DFT results

formula; space group; system; functional; remark; result
Se16O31; P1; gap: HSE06, wavelength: 589, thickness: 500; an independent-particle absorption spectrum (r2SCAN+rVV10, shifted to HSE06's gap); -; "calculated height of the onset of absorption above the band gap 0.01 eV; refractive index at 589 nm 1.95; birefringence at 589 nm 0.289"
Li4Sr4Sb3As; Pm; gap: HSE06, wavelength: 589, thickness: 500; an independent-particle absorption spectrum (r2SCAN, shifted to HSE06's gap); -; "calculated height of the onset of absorption above the band gap 0.55 eV; refractive index at 589 nm 3.55; birefringence at 589 nm 0.106"
Ca7SnGe12O32; Cm; gap: HSE06, wavelength: 589, thickness: 500; an independent-particle absorption spectrum (r2SCAN, shifted to HSE06's gap); -; "calculated height of the onset of absorption above the band gap 0.28 eV; refractive index at 589 nm 1.91; birefringence at 589 nm 0.033"
Sr6Ti4IrNbV12O48; P-1; gap: G0W0, wavelength: 589, thickness: 500; an independent-particle absorption spectrum (r2SCAN, shifted to G0W0's gap); -; "calculated height of the onset of absorption above the band gap 0.03 eV; refractive index at 589 nm 2.22; birefringence at 589 nm 0.111"
CaAl2ThO6; Pmn2_1; gap: HSE06, wavelength: 193, thickness: 500; an independent-particle absorption spectrum (r2SCAN, shifted to HSE06's gap); -; "calculated height of the onset of absorption above the band gap 0.02 eV; refractive index at 193 nm 2.35; birefringence at 193 nm 0.009"
K15Sc7Ir8O30; C2/m; gap: HSE06, wavelength: 589, thickness: 500; an independent-particle absorption spectrum (r2SCAN, shifted to HSE06's gap); -; "calculated height of the onset of absorption above the band gap 0.40 eV; refractive index at 589 nm 2.12; birefringence at 589 nm 0.193"
Li6MgTe4; Cmcm; gap: HSE06, wavelength: 589, thickness: 500; an independent-particle absorption spectrum (r2SCAN+rVV10, shifted to HSE06's gap); -; "calculated height of the onset of absorption above the band gap 0.51 eV; refractive index at 589 nm 2.31; birefringence at 589 nm 0.030"
Mg7RuMo16O56; P1; gap: HSE06, wavelength: 589, thickness: 500; an independent-particle absorption spectrum (r2SCAN, shifted to HSE06's gap); -; "calculated height of the onset of absorption above the band gap 0.13 eV; refractive index at 589 nm 2.12; birefringence at 589 nm 0.102"
LiSrCaMg2ScN4; P2_1/m; gap: HSE06, wavelength: 589, thickness: 500; an independent-particle absorption spectrum (r2SCAN, shifted to HSE06's gap); -; "calculated height of the onset of absorption above the band gap 0.29 eV; refractive index at 589 nm 2.33; birefringence at 589 nm 0.104"
Ag5CuV2O8; P1; gap: HSE06, wavelength: 589, thickness: 500; an independent-particle absorption spectrum (r2SCAN, shifted to HSE06's gap); -; "calculated height of the onset of absorption above the band gap 0.41 eV; refractive index at 589 nm 2.68; birefringence at 589 nm 0.216"
tricalcium tungstate; R3; gap: HSE06, wavelength: 589, thickness: 500; an independent-particle absorption spectrum (r2SCAN, shifted to HSE06's gap); -; "calculated height of the onset of absorption above the band gap 0.07 eV; refractive index at 589 nm 2.01; birefringence at 589 nm 0.022"
AgAl27Sn14Te14; P1; gap: own, wavelength: 1310, thickness: 500; r2SCAN; -; "calculated height of the onset of absorption above the band gap 0.11 eV; calculated Kane energy of the transition across the least direct gap 0.12 eV; refractive index at 1310 nm 3.71; birefringence at 1310 nm 0.343"
KTmZrSe4; P2/c; gap: HSE06, wavelength: 589, thickness: 500; an independent-particle absorption spectrum (r2SCAN+rVV10, shifted to HSE06's gap); 4f levels left out; "calculated height of the onset of absorption above the band gap 0.55 eV; refractive index at 589 nm 2.90; birefringence at 589 nm 0.644"
Mg2Ni2Ta2O9; P-3c1; gap: HSE06, wavelength: 589, thickness: 500; an independent-particle absorption spectrum (r2SCAN+U, shifted to HSE06's gap); -; "calculated height of the onset of absorption above the band gap 0.01 eV; refractive index at 589 nm 2.05; birefringence at 589 nm 0.054"